First-principles data

[r2SCAN+rVV10] InGaZnO₄ (amorphous, bare surface), surface Zn atom (bonded to H and 3 O; 1.6 Å below the adsorbate-free surface's top heavy atom) beside intact adsorbed SiH3(NiPr2), adsorbed at a surface density of 0.86 × 10¹⁴ per cm² (remark: one small patch, and a learned potential made the glass; partly dissociated, with a bond stretched by over 18%; at best metastable, as a reacted form is lower; a bond of the surface opens): zinc–hydrogen bond length = 1.62 Å, min. Zn-O bond distance = 1.92 Å, largest bond length d(Zn–O) = 2.09 Å